compound, space group, theory, conduction-band effective mass [m_0]
HfSiC2, P3m1, DFT-PBE, 0.60
chalcopyrite MgSiAs2, -, DFT (LDA), 0.34